{"compound": "tetragonal CoMg2H5", "system": "n-type carriers", "method": "r2SCAN + SOC", "remark": "The undoped crystal's own electrons and holes change the coefficient by 10 μV/K or more up to 10¹⁹ per cm³ at 600 K and up to 10²⁰ at 900 K, and the second set's often at heavier doping and lower temperature too. Those values hang on the gap, and on giving electrons and holes the same relaxation time. r2SCAN usually makes a gap too narrow. HSE06 gives these bands a gap of 1.32 eV", "S at carrier concentration 1e+18 cm⁻³ and T = 600 K [μV/K]": -261, "S at carrier concentration 1e+19 cm⁻³ and T = 600 K [μV/K]": -361, "S at carrier concentration 1e+20 cm⁻³ and T = 600 K [μV/K]": -214, "S at carrier concentration 1e+21 cm⁻³ and T = 600 K [μV/K]": -69}
{"compound": "MgCaBaAs2", "space_group": "Cmc21", "system": "n-type carriers", "method": "r2SCAN + SOC", "remark": "The undoped crystal's own electrons and holes change the coefficient by 10 μV/K or more up to 10¹⁸ per cm³ at 900 K, and the second set's often at heavier doping and lower temperature too. Those values hang on the gap, and on giving electrons and holes the same relaxation time. r2SCAN usually makes a gap too narrow. HSE06 gives these bands a gap of 1.19 eV", "S at carrier concentration 1e+18 cm⁻³ and T = 600 K [μV/K]": -492, "S at carrier concentration 1e+19 cm⁻³ and T = 600 K [μV/K]": -297, "S at carrier concentration 1e+20 cm⁻³ and T = 600 K [μV/K]": -131, "S at carrier concentration 1e+21 cm⁻³ and T = 600 K [μV/K]": -61}
{"compound": "BaAu2SnS4", "space_group": "C2221", "system": "electrons", "method": "HSE06 + SOC", "S at carrier concentration 1e+18 cm⁻³ and T = 600 K [μV/K]": -467, "S at carrier concentration 1e+19 cm⁻³ and T = 600 K [μV/K]": -273, "S at carrier concentration 1e+20 cm⁻³ and T = 600 K [μV/K]": -110, "S at carrier concentration 1e+21 cm⁻³ and T = 600 K [μV/K]": -40}
{"compound": "Ti3TeO8", "space_group": "P1", "system": "holes in the valence band", "method": "HSE06 + SOC", "remark": "The holes are so heavy that they may hop rather than move in bands, which the calculation assumes", "S at carrier concentration 1e+18 cm⁻³ and T = 600 K [μV/K]": 773, "S at carrier concentration 1e+19 cm⁻³ and T = 600 K [μV/K]": 575, "S at carrier concentration 1e+20 cm⁻³ and T = 600 K [μV/K]": 376, "S at carrier concentration 1e+21 cm⁻³ and T = 600 K [μV/K]": 171}
{"compound": "SrSc2O4", "space_group": "Pnma", "system": "holes", "method": "r2SCAN + SOC", "S at carrier concentration 1e+18 cm⁻³ and T = 600 K [μV/K]": 761, "S at carrier concentration 1e+19 cm⁻³ and T = 600 K [μV/K]": 562, "S at carrier concentration 1e+20 cm⁻³ and T = 600 K [μV/K]": 365, "S at carrier concentration 1e+21 cm⁻³ and T = 600 K [μV/K]": 176}
{"compound": "Sc2Ir5SiB2", "space_group": "P4/mbm", "system": "holes", "method": "HSE06 + SOC", "S at carrier concentration 1e+18 cm⁻³ and T = 600 K [μV/K]": -31, "S at carrier concentration 1e+19 cm⁻³ and T = 600 K [μV/K]": -31, "S at carrier concentration 1e+20 cm⁻³ and T = 600 K [μV/K]": -31, "S at carrier concentration 1e+21 cm⁻³ and T = 600 K [μV/K]": -38}
{"compound": "HfBa4O6", "space_group": "R-3c", "system": "holes in the valence band", "method": "HSE06 + SOC", "S at carrier concentration 1e+18 cm⁻³ and T = 600 K [μV/K]": 676, "S at carrier concentration 1e+19 cm⁻³ and T = 600 K [μV/K]": 478, "S at carrier concentration 1e+20 cm⁻³ and T = 600 K [μV/K]": 287, "S at carrier concentration 1e+21 cm⁻³ and T = 600 K [μV/K]": 129}
{"compound": "Bi2TeS5", "space_group": "Cmcm", "system": "n-type carriers", "method": "HSE06 + SOC", "S at carrier concentration 1e+18 cm⁻³ and T = 600 K [μV/K]": -489, "S at carrier concentration 1e+19 cm⁻³ and T = 600 K [μV/K]": -330, "S at carrier concentration 1e+20 cm⁻³ and T = 600 K [μV/K]": -139, "S at carrier concentration 1e+21 cm⁻³ and T = 600 K [μV/K]": -17}
{"compound": "WBaN3", "space_group": "C2/m", "system": "n-type carriers", "method": "r2SCAN + SOC", "remark": "The undoped crystal's own electrons and holes change the coefficient by 10 μV/K or more up to 10¹⁸ per cm³ at 900 K, and the second set's often at heavier doping and lower temperature too. Those values hang on the gap, and on giving electrons and holes the same relaxation time. r2SCAN usually makes a gap too narrow. HSE06 gives these bands a gap of 2.02 eV", "S at carrier concentration 1e+18 cm⁻³ and T = 600 K [μV/K]": -745, "S at carrier concentration 1e+19 cm⁻³ and T = 600 K [μV/K]": -547, "S at carrier concentration 1e+20 cm⁻³ and T = 600 K [μV/K]": -348, "S at carrier concentration 1e+21 cm⁻³ and T = 600 K [μV/K]": -152}
{"compound": "Pt3NaO4", "space_group": "Pm-3n", "system": "n-type carriers", "method": "r2SCAN + SOC", "remark": "The undoped crystal's own electrons and holes change the coefficient by 10 μV/K or more up to 10²¹ per cm³ at 300 K, up to 10²¹ at 600 K and up to 10²¹ at 900 K, and the second set's often at heavier doping and lower temperature too. Those values, of which some even have their sign reversed, hang on the overlap, and on giving electrons and holes the same relaxation time. r2SCAN can close a real gap", "S at carrier concentration 1e+18 cm⁻³ and T = 600 K [μV/K]": 8, "S at carrier concentration 1e+19 cm⁻³ and T = 600 K [μV/K]": 8, "S at carrier concentration 1e+20 cm⁻³ and T = 600 K [μV/K]": 8, "S at carrier concentration 1e+21 cm⁻³ and T = 600 K [μV/K]": 12}
{"compound": "KNaTe", "space_group": "Pnma", "system": "electrons", "method": "HSE06 + SOC", "S at carrier concentration 1e+18 cm⁻³ and T = 600 K [μV/K]": -395, "S at carrier concentration 1e+19 cm⁻³ and T = 600 K [μV/K]": -205, "S at carrier concentration 1e+20 cm⁻³ and T = 600 K [μV/K]": -67}
{"compound": "Sr2Te3O8", "space_group": "C2/c", "system": "holes in the valence band", "method": "HSE06 + SOC", "remark": "The holes are so heavy that they may hop rather than move in bands, which the calculation assumes", "S at carrier concentration 1e+18 cm⁻³ and T = 600 K [μV/K]": 776, "S at carrier concentration 1e+19 cm⁻³ and T = 600 K [μV/K]": 578, "S at carrier concentration 1e+20 cm⁻³ and T = 600 K [μV/K]": 378, "S at carrier concentration 1e+21 cm⁻³ and T = 600 K [μV/K]": 172}
{"compound": "AgSrP", "space_group": "P63/mmc", "system": "holes in the valence band", "method": "HSE06 + SOC", "S at carrier concentration 1e+18 cm⁻³ and T = 600 K [μV/K]": 472, "S at carrier concentration 1e+19 cm⁻³ and T = 600 K [μV/K]": 278, "S at carrier concentration 1e+20 cm⁻³ and T = 600 K [μV/K]": 112}
{"compound": "CdZn4Se4S", "space_group": "Imm2", "system": "electrons", "method": "r2SCAN + SOC", "S at carrier concentration 1e+18 cm⁻³ and T = 600 K [μV/K]": -328, "S at carrier concentration 1e+19 cm⁻³ and T = 600 K [μV/K]": -150, "S at carrier concentration 1e+20 cm⁻³ and T = 600 K [μV/K]": -46}